- chalcopyrite ZnSiP2: HSE06 volume 19.1 Å³/atom